We ran CCSD(T)//PBE0-D3(BJ) on the gas-phase reaction WF5I → WF5 + I and found that its DH_298 (bond dissociation enthalpy) is 166.6 kJ/mol. We ran r²SCAN-D4//PBE0-D3(BJ) on the gas-phase reaction W(CO)5(NH3) → W(CO)5 + NH3 (remark: this method missed its lab check) and found that its DH_298 (bond dissociation enthalpy) is 138.0 kJ/mol. When the gas-phase reaction Sc(mmp)3 → Sc(mmp)2 + mmp (mmp: 1-methoxy-2-methyl-2-propoxo) is calculated with r²SCAN-D4//PBE0-D3(BJ) (remark: not checked against measurements), the DH_298 (bond dissociation enthalpy) is 511.6 kJ/mol. When the gas-phase reaction Hf(NMe2)3(Me-amd) → Hf(NMe2)3 + Me-amd (Me-amd: N,N'-dimethylacetamidinato) is calculated with r²SCAN-D4//PBE0-D3(BJ) (remark: not checked against measurements), the DH_298 (bond dissociation enthalpy) is 440.3 kJ/mol. We ran CCSD(T)//PBE0-D3(BJ) on the gas-phase reaction CoCl2(thf) → CoCl2 + THF (thf: tetrahydrofuran) and found that its DH_298 (bond dissociation enthalpy) is 101.3 kJ/mol. We ran CCSD(T)//PBE0-D3(BJ) on the gas-phase reaction SnH3Me → SnH2Me + H and found that its DH_298 (bond dissociation enthalpy) is 321.1 kJ/mol. We ran ωB97M-V//PBE0-D3(BJ) on the gas-phase reaction InMe2(NC4H8) → InMe2 + NC4H8 (NC4H8: pyrrolidino) (remark: not checked against measurements) and found that its DH_298 (bond dissociation enthalpy) is 257.9 kJ/mol, its Gibbs free energy of reaction at 298 K and 1 bar is 205 kJ/mol, its Gibbs free energy of reaction at 500 K and 1 bar is 165 kJ/mol and its Gibbs free energy of reaction at 700 K and 1 bar is 126 kJ/mol. When the gas-phase reaction Sn(SiH3)Cl3 → Sn(SiH3)Cl2 + Cl is calculated with r²SCAN-D4//PBE0-D3(BJ), the DH_298 (bond dissociation enthalpy) is 354.6 kJ/mol. We ran r²SCAN-D4//PBE0-D3(BJ) on the gas-phase reaction AlCl(NH2)2 → Al(NH2)2 + Cl (remark: not checked against measurements) and found that its DH_298 (bond dissociation enthalpy) is 502.3 kJ/mol. We ran r²SCAN-D4//PBE0-D3(BJ) on the gas-phase reaction GeCl2(NH2)2 → GeCl2(NH2) + NH2 (remark: not checked against measurements) and found that its DH_298 (bond dissociation enthalpy) is 328.7 kJ/mol. We ran PBE0-D3(BJ) on the gas-phase reaction Sb(NMe2)3 → Sb(NMe2)2 + NMe2 (remark: not checked against measurements) and found that its DH_298 (bond dissociation enthalpy) is 219.1 kJ/mol and its ΔrS(298 K, 1 bar) is 205 J/(mol K). When the gas-phase reaction BCpMe2 → BCpMe + Me is calculated with ωB97M(2)//PBE0-D3(BJ) (remark: not checked against measurements), the DH_298 (bond dissociation enthalpy) is 406.0 kJ/mol. When the gas-phase reaction Ga(OtBu) → Ga + OtBu is calculated with ωB97M-V//PBE0-D3(BJ) (remark: not checked against measurements), the DH_298 (bond dissociation enthalpy) is 399.1 kJ/mol, the Gibbs free energy of reaction at 298 K and 1 bar is 365 kJ/mol, the Gibbs free energy of reaction at 500 K and 1 bar is 339 kJ/mol and the Gibbs free energy of reaction at 700 K and 1 bar is 312 kJ/mol. When the gas-phase reaction IrF5 → IrF4 + F is calculated with ωB97M-V//PBE0-D3(BJ) (remark: not checked against measurements), the DH_298 (bond dissociation enthalpy) is 170.6 kJ/mol, the Gibbs free energy of reaction at 298 K and 1 bar is 135 kJ/mol, the Gibbs free energy of reaction at 500 K and 1 bar is 110 kJ/mol and the Gibbs free energy of reaction at 700 K and 1 bar is 85 kJ/mol. We ran ωB97M-V//PBE0-D3(BJ) in PySCF on the gas-phase reaction Ga(CF3)Cl2 → Ga(CF3)Cl + Cl (remark: not checked against measurements) and found that its DH_298 (bond dissociation enthalpy) is 416.2 kJ/mol. When the gas-phase reaction SnH2Cl2 → SnHCl2 + H is calculated with CCSD(T)//PBE0-D3(BJ), the DH_298 (bond dissociation enthalpy) is 305.1 kJ/mol.